We ran DFT-HSE06 on Rb2PdS2 (Immm) and found that its calculated bandgap is 2.28 eV. We ran DFT-PBEsol on Lu3InSe6 (Fdd2, orthorhombic) and found that its calculated bandgap is 1.16 eV. We ran DFT-r2SCAN on CsAuSn2 (Cmcm, orthorhombic) and found that its calculated bandgap is 0.00 eV. We ran DFT-r2SCAN on Nb3V2Si3 (P63/mcm) and found that its calculated bandgap is 0.00 eV. We ran r2SCAN+rVV10 on LiAl (Pm-3m) and found that its calculated bandgap is 0.00 eV. Experiment gives LiAl (NaTl type, Fd-3m) a band gap of 0 eV (metallic, no gap). When γ-germanium(IV) nitride is calculated with r2SCAN+rVV10, the calculated bandgap is 2.67 eV. We ran DFT-HSE06 on HfP2S6 (R3) and found that its calculated bandgap is 2.84 eV. When Mg2Ti3CdC2 (P3m1, trigonal) is calculated with DFT-r2SCAN, the calculated bandgap is 0.00 eV. We ran DFT-HSE06 on Tl2CdCl4 (C2/c, monoclinic) and found that its calculated bandgap is 4.23 eV. When rubidium germanium triiodide (RbGeI3) (P212121, orthorhombic) is calculated with DFT-HSE06, the calculated bandgap is 1.80 eV. We ran DFT-HSE06 on spinel MgSc2Te4 and found that its calculated bandgap is 1.13 eV. When Zn2HfTiN4 (Pmc21) is calculated with HSE06+D3, the calculated bandgap is 2.46 eV. When NaCuTe (P63/mmc, hexagonal) is calculated with DFT-HSE06, the calculated bandgap is 1.69 eV. When CaPoO3 (Pnma, orthorhombic) is calculated with DFT-HSE06, the calculated bandgap is 4.41 eV. When AlGe6VO16 (Pmmm, orthorhombic) is calculated with DFT-HSE06, the calculated bandgap is 2.38 eV. When Ce4H(NH2)3N4 (Cm) is calculated with DFT-PBEsol, the calculated bandgap is 1.31 eV. We ran DFT-r2SCAN on Ca2Pd6H (R3m, rhombohedral) and found that its calculated bandgap is 0.00 eV. We ran DD-RSH-CAM with spin-orbit coupling on La2HfSe5 (Pnma, orthorhombic) and found that its calculated bandgap is 1.34 eV. We ran HSE06+D3 on ZrZnPN (P3m1, trigonal) and found that its calculated bandgap is 0.51 eV. We ran DFT-r2SCAN on La4NiBe (Amm2, orthorhombic) and found that its calculated bandgap is 0.00 eV. We ran DFT-HSE06 on TlSbF8 (P21) and found that its calculated bandgap is 3.90 eV. We ran DFT-r2SCAN on Nb2TcRhAs2 (Pmc21, orthorhombic) and found that its calculated bandgap is 0.00 eV. We ran DFT-r2SCAN on Cs2MgH4 (I4/mmm) and found that its calculated bandgap is 3.53 eV. We ran r2SCAN+rVV10 on Y2RuPd (Fm-3m, cubic) and found that its calculated bandgap is 0.00 eV.